Within optB88-vdW//rev-vdW-DF2, a layer of adsorbed N(CH3)3 on aluminum-terminated Ni2Al3 (10-11) (periodic surface cell of 1.21 square nanometres) (remark: not checked against measurements) is found to have an average adsorption energy per adsorbate at a coverage of 0.8 nm⁻² (negative if bound) of -1.15 eV, an average adsorption energy per adsorbate at a coverage of 1.7 nm⁻² (negative if bound) of -1.09 eV and an average adsorption energy per adsorbate at a coverage of 2.5 nm⁻² (negative if bound) of -1.05 eV.

Within B2GP-PLYP-D3(BJ)//ωB97X-D3(BJ), gaseous Pt(MeCp)Me (name: methyl(methylcyclopentadienyl)platinum) (remark: a ground state's spin is unsure) is found to have an electronic energy of the triplet state with respect to the singlet state of 0.35 eV.

Within RPBE + harmonic transition-state theory on rescaled r2SCAN geometries and vibrations, an added nitrogen atom in amorphous Ta2N (ensemble average over cells, tunneling effects ignored) (remark: not checked against measurements; exchange with the host's own atoms wasn't searched, and may be easier; for H in metallic glasses such barriers are mostly above the measured ones; a learned potential made the glass; may be off by several orders of magnitude) is found to have a log₁₀(D/m² s⁻¹) at 25 °C of -38.0, a log₁₀(D/m² s⁻¹) at 100 °C of -31.7 and a log₁₀(D/m² s⁻¹) at 400 °C of -20.4.

Within DFT (r2SCAN), a Ga atom (neighbours O at 1.83, 1.91, 1.91, 1.99 and 2.13 Å; H at 2.13 Å; nearest metal Ga at 2.89 Å; 2.13 Å from the defect) at interstitial H (charge 0; as H on metal; nearest metals In at 2.0 Å, Ga at 2.1 Å, Ga at 2.7 Å, Ga at 2.7 Å and In at 2.8 Å) in melt-quenched amorphous InGaZnO4 (quench rate 3 K/ps) (remark: a learned potential made the glass; the structure isn't a minimum in HSE06; this form is never the stable one in HSE06) is found to have a s-channel spin population in the atom's projector augmented-wave sphere of -0.004 electrons, a spin-up minus spin-down p occupancy of the atom's PAW sphere of -0.005 electrons and a l = 2 spin population in the atom's PAW augmentation sphere of 0.007 electrons.

the gas-phase dissociation GaMe(SiMe3) → Ga(SiMe3) + CH3 was studied in PBE0-D3(BJ)//ωB97X-D3(BJ) (remark: not checked against measurements), where its bond dissociation energy at 0 K equals 1.86 eV.

the reaction Si3H8* + Cl* → SiH3SiH2SiH2* + HCl* on Mo/Si-terminated tetragonal MoSi2(110) was studied in RPBE//rev-vdW-DF2 (remark: not checked against measurements; an adsorbate has partly split; a bond is so stretched that an adsorbate may be little more than its pieces), where its energy of reaction with all species adsorbed separately equals 1.04 eV.

Within HSE06 on r2SCAN geometries, an O atom (bonded to 1 In, 1 Ga and 2 Zn; 2.80 Å from the defect) at an O vacancy holding two H (charge +2; as one H on metal and a hydroxyl; the missing O was bonded to 2 In, 1 Ga and 1 Zn; nearest metals Zn at 1.9 Å, In at 2.2 Å, Ga at 2.4 Å, In at 2.6 Å and Zn at 3.2 Å) in amorphous In-Ga-Zn oxide (In:Ga:Zn = 2:1:2) (remark: such values missed their lab check; a learned potential made the glass) is found to have a ¹⁷O quadrupolar coupling constant C_Q of -1.90 MHz.

The N vacancy at the intrinsic stacking fault on (111) in AlN (F-43m) (charge +1) was studied in PBEsol on rescaled r2SCAN geometries (VASP) (remark: not checked against measurements; uncertain by about 0.02 eV from the potential step across the fault), where its dopant segregation energy at the site closest to the fault plane, taken from the side of the polar fault with the lower dopant energy, negative values meaning segregation is favored equals 0.339 eV and its dopant segregation energy at the most favorable site near the fault, taken from the side of the polar fault with the lower dopant energy, negative values meaning segregation is favored equals 0.016 eV.